DFT results

Q: What does DFT-PBEsol give for trigonal SrSn<sub>2</sub>Se<sub>3</sub> [P-3m1, No. 164] (remark: doubtful: the gap is so narrow that the bands may be inverted)?
A: The hole conductivity effective mass (directional harmonic mean) is 0.178 m_0.

Task: estimate the DFT-PBEsol result for orthorhombic LaPtAl [Pnma, No. 62].
Answer: volume 21.1 Å3/atom

Q: What does DFT-PBEsol give for a (100) slab of tetragonal NiAu<sub>4</sub> [I4/m, No. 87] (9.5 Å film)?
A: The work function is 5.13 eV.

Task: estimate the optB88-vdW result for a neutral zinc-on-antimony antisite defect (Zn<sub>Sb</sub>) in rhombohedral Zn<sub>2</sub>BiSbO<sub>6</sub> [R-3, No. 148] (40-atom cell, from the pure elements) (remark: doubtful: it includes the strain energy of another functional's geometry).
Answer: E<sub>form</sub> 1.94 eV

Q: What does DFT-HSE06 give for zinc incorporated on the aluminum sublattice (Zn<sub>Al</sub>) (8-fold site) in tetragonal NbCo<sub>2</sub>Al<sub>3</sub> [P4/mmm, No. 123] (1 in 12)?
A: The DOS within ~0.4 eV of E<sub>F</sub> is 0.266 states/eV per atom.

Task: estimate the r2SCAN+SOC result for Ti4AuGaC2 [P-6m2] (remark: doubtful: the average over energy may be far from the value at the Fermi level itself, and can even change the other way).
Answer: DOS within ~0.4 eV of E<sub>F</sub> 0.535 states/eV per atom

Task: estimate the DFT-r2SCAN result for a (001) surface slab of ZrAgAl (about 11 Å thick (on the ordered crystal's own axes), with Cu for the outermost Ag).
Answer: work function 3.81 eV

Task: estimate the r2SCAN+D3(BJ)-ATM result for a (001) slab of monoclinic Ag<sub>6</sub>Al [C2/m, No. 12] (18.8 Å film).
Answer: DOS within ~0.2 eV of E<sub>F</sub> 0.272 states/eV per atom